Computed values

At the SCAN level, a 2D sheet of WS2 shows an average in-plane Young's modulus of the sheet of 150.8 N/m.